DFT results

bcc W symmetric tilt Σ9 (114)/[11̄0] GB with Si solute, one solute per 0.85 nm² of GB, occupying the W site that is most compressed by DFT-r2SCAN (remark: this method missed its lab check) → segregation energy from a substitutional site in bulk W (negative if bound) -1.72 eV
fluorine at the coincidence-lattice interface of tungsten (110) with the nitrogen-terminated (111) face of TiN, Γ = 1/0.99 atoms/nm², 14:13 interface supercell, twisted by 0.8°, TiN lattice strained 0.8% and -2.2% by RPBE (remark: not checked against measurements; an idealized interface, with no sites tried inside the TiN) → segregation energy from a substitutional site in bulk W (negative if bound) (most stable site) -3.54 eV